Computed values

LAK on r2SCAN geometries gives GaN (P63mc) with Si on 2.08% of the N sites (9.2×10²⁰ cm⁻³) (periodic array of neutral dopants, at the undoped r2SCAN lattice, no spin-orbit coupling) (remark: not checked against measurements) a band velocity relative to the undoped band's (corrected for the array's band folding, valence band, at the level that one hole per dopant would reach) of 0.91, a Bloch spectral weight retained by the unfolded valence band at the level corresponding to one hole per dopant of 73 %, a share of the band on Si (valence band, at the level that one hole per dopant would reach) of 0.6 % and a share of the band on the replaced atom before doping (valence band, at the level that one hole per dopant would reach) of 1.6 %.
r2SCAN meta-GGA predicts that carbon-doped silicon (Fd-3m) with a substitutional dopant concentration of 9.2×10²⁰ cm⁻³ (1.85 at.%) (periodic array of neutral dopants, at the undoped r2SCAN lattice, no spin-orbit coupling) (remark: not checked against measurements) has a conduction electron group velocity as a fraction of the undoped band's at the filling level for one electron per dopant atom, corrected for folding by the dopant superlattice of 0.95, a Bloch spectral weight of the unfolded CB where EF would lie if each dopant donated one electron of 92 %, a fraction of conduction-band weight on carbon at the level one electron per dopant would fill to of 3.1 % and a CB weight on replaced host atom (undoped, at EF for n = N_dopant) of 1.9 %.
TASK on r2SCAN+rVV10 geometries predicts that Nb-substituted 2H-WS2 (P63/mmc, 4.17% of W replaced, N_Nb = 7.7×10²⁰ cm⁻³) (bulk layered crystal, periodic array of neutral dopants, at the undoped r2SCAN+rVV10 lattice, no spin-orbit coupling) (remark: not checked against measurements) has a Fermi-surface band velocity as a fraction of the undoped band's, corrected for folding by the dopant superlattice of 0.98, a fraction of spectral weight remaining in the unfolded band at the Fermi surface (FS) of 89 %, a Nb band character at EF of 6.6 % and a Fermi-surface band character from the original atom on the dopant site, before substitution of 2.8 %.
LAK on r2SCAN geometries gives Sn-doped InAs (F-43m, 6.6×10²⁰ cm⁻³, 3.7% of In sites substituted) (periodic array of neutral dopants, at the undoped r2SCAN+rVV10 lattice, no spin-orbit coupling) (remark: not checked against measurements; the band is ill-defined at some k-points) a Fermi-surface band velocity as a fraction of the undoped band's, corrected for folding by the dopant superlattice of 0.99, a fraction of spectral weight remaining in the unfolded band at the Fermi surface (FS) of 90 %, a Sn band character at EF of 5.0 % and a Fermi-surface band character from the original atom on the dopant site, before substitution of 2.4 %.
r2SCAN meta-GGA gives Si3Ge (P-4m2) with P on 1.56% of the Ge sites (1.9×10²⁰ cm⁻³) (ordered alloy, periodic array of neutral dopants, at the undoped r2SCAN lattice, no spin-orbit coupling) (remark: not checked against measurements) a Fermi-surface band velocity as a fraction of the undoped band's, corrected for folding by the dopant superlattice of 0.99, a fraction of spectral weight remaining in the unfolded band at the Fermi surface (FS) of 97 %, a P band character at EF of 1.7 % and a Fermi-surface band character from the original atom on the dopant site, before substitution of 0.6 %.
r2SCAN meta-GGA gives 4H-SiC (P63mc) with Ga on 1.56% of the C sites (7.6×10²⁰ cm⁻³) (periodic array of neutral dopants, site beside 4 Si (hexagonal), at the undoped r2SCAN lattice, site symmetry 3m, no spin-orbit coupling) (remark: not checked against measurements; another form is close in energy, and other methods may prefer it) a band velocity relative to the undoped band's (corrected for the array's band folding, valence band, at the level that one hole per dopant would reach) of 0.93, a Bloch spectral weight retained by the unfolded valence band at the level corresponding to one hole per dopant of 78 %, a share of the band on Ga (valence band, at the level that one hole per dopant would reach) of 0.7 % and a share of the band on the replaced atom before doping (valence band, at the level that one hole per dopant would reach) of 1.2 %.
HSE06 on r2SCAN geometries gives SiGe (F-43m) with B on 6.25% of the Si sites (1.5×10²¹ cm⁻³) (ordered alloy, periodic array of neutral dopants, at the undoped r2SCAN lattice, no spin-orbit coupling) (remark: not checked against measurements) a Fermi-surface band velocity as a fraction of the undoped band's, corrected for folding by the dopant superlattice of 1, a fraction of spectral weight remaining in the unfolded band at the Fermi surface (FS) of 99 %, a B band character at EF of 3.3 % and a Fermi-surface band character from the original atom on the dopant site, before substitution of 2.5 %.
LAK on r2SCAN geometries gives SiGe (F-43m) with In on 0.926% of the Ge sites (2.2×10²⁰ cm⁻³) (ordered alloy, periodic array of neutral dopants, at the undoped r2SCAN lattice, no spin-orbit coupling) (remark: not checked against measurements) a Fermi-surface band velocity as a fraction of the undoped band's, corrected for folding by the dopant superlattice of 0.95, a fraction of spectral weight remaining in the unfolded band at the Fermi surface (FS) of 82 %, an In band character at EF of 4.1 % and a Fermi-surface band character from the original atom on the dopant site, before substitution of 0.5 %.
TASK on r2SCAN geometries gives InGaZnO4 (R3m) with [Nb_Zn] = 7.7×10²⁰ cm⁻³ (6.25% of all Zn sites) (crystal with Ga and Zn in separate layers, periodic array of neutral dopants, at the undoped r2SCAN lattice, no spin-orbit coupling) (remark: not checked against measurements; dopant states pin the Fermi level, so the carrier count is an estimate) a conduction electron group velocity as a fraction of the undoped band's at the filling level for one electron per dopant atom, corrected for folding by the dopant superlattice of 0.94, a Bloch spectral weight of the unfolded CB where EF would lie if each dopant donated one electron of 87 %, a fraction of conduction-band weight on niobium at the level one electron per dopant would fill to of 5.9 % and a CB weight on replaced host atom (undoped, at EF for n = N_dopant) of 0.5 %.
TASK on r2SCAN geometries predicts that B-doped SiGe (F-43m, 2.2×10²⁰ cm⁻³, 0.926% of Si sites substituted) (ordered alloy, periodic array of neutral dopants, at the undoped r2SCAN lattice, no spin-orbit coupling) (remark: not checked against measurements) has a Fermi-surface band velocity as a fraction of the undoped band's, corrected for folding by the dopant superlattice of 1, a fraction of spectral weight remaining in the unfolded band at the Fermi surface (FS) of 99 %, a B band character at EF of 0.7 % and a Fermi-surface band character from the original atom on the dopant site, before substitution of 0.4 %.
TASK on r2SCAN geometries gives zinc-blende SiC (3C, F-43m) with 3.12% Te substitution on the C sublattice (1.5×10²¹ dopants/cm³) (periodic array of neutral dopants, at the undoped r2SCAN lattice, no spin-orbit coupling) (remark: not checked against measurements; the mass is rough, as the band is strongly mixed) a Fermi-surface band velocity as a fraction of the undoped band's, corrected for folding by the dopant superlattice of 1.
LAK on r2SCAN geometries predicts that Bi-doped InP (F-43m, 3.1×10²⁰ cm⁻³, 1.56% of P sites substituted) (periodic array of neutral dopants, at the undoped r2SCAN+rVV10 lattice, no spin-orbit coupling) (remark: not checked against measurements) has a conduction electron group velocity as a fraction of the undoped band's at the filling level for one electron per dopant atom, corrected for folding by the dopant superlattice of 1.01, a Bloch spectral weight of the unfolded CB where EF would lie if each dopant donated one electron of 98 %, a fraction of conduction-band weight on bismuth at the level one electron per dopant would fill to of 0.3 % and a CB weight on replaced host atom (undoped, at EF for n = N_dopant) of 0.6 %.
r2SCAN meta-GGA predicts that phosphorus-doped germanium (Fd-3m) with a substitutional dopant concentration of 6.8×10²⁰ cm⁻³ (1.56 at.%) (periodic array of neutral dopants, at the undoped r2SCAN lattice, no spin-orbit coupling, conduction band edge taken at L) (remark: not checked against measurements) has a Fermi-surface band velocity as a fraction of the undoped band's, corrected for folding by the dopant superlattice of 0.96, a fraction of spectral weight remaining in the unfolded band at the Fermi surface (FS) of 87 %, a P band character at EF of 6.8 % and a Fermi-surface band character from the original atom on the dopant site, before substitution of 1.6 %.
LAK on r2SCAN geometries predicts that Mg-doped GaN (P63mc, 2.08% of Ga sites substituted, 9.2×10²⁰ cm⁻³) (periodic array of neutral dopants, at the undoped r2SCAN lattice, no spin-orbit coupling) (remark: not checked against measurements) has a Fermi-surface band velocity as a fraction of the undoped band's, corrected for folding by the dopant superlattice of 0.93, a fraction of spectral weight remaining in the unfolded band at the Fermi surface (FS) of 91 %, a Mg band character at EF of 0.5 % and a Fermi-surface band character from the original atom on the dopant site, before substitution of 0.5 %.
r2SCAN meta-GGA gives Te-doped InAs (F-43m, 6.25% of As sites substituted, 1.1×10²¹ cm⁻³) (periodic array of neutral dopants, at the undoped r2SCAN+rVV10 lattice, no spin-orbit coupling) (remark: not checked against measurements) a Fermi-surface band velocity as a fraction of the undoped band's, corrected for folding by the dopant superlattice of 1, a fraction of spectral weight remaining in the unfolded band at the Fermi surface (FS) of 98 %, a Te band character at EF of 2.8 % and a Fermi-surface band character from the original atom on the dopant site, before substitution of 2.8 %.
TASK on r2SCAN geometries predicts that P42/mnm SnO2 with [Zr_Sn] = 1.1×10²¹ cm⁻³ (4.17% of Sn sites) (periodic array of neutral dopants, at the undoped r2SCAN lattice, no spin-orbit coupling) (remark: not checked against measurements) has a conduction electron group velocity as a fraction of the undoped band's at the filling level for one electron per dopant atom, corrected for folding by the dopant superlattice of 0.96, a Bloch spectral weight of the unfolded CB where EF would lie if each dopant donated one electron of 95 %, a fraction of conduction-band weight on zirconium at the level one electron per dopant would fill to of 0.4 % and a CB weight on replaced host atom (undoped, at EF for n = N_dopant) of 2.3 %.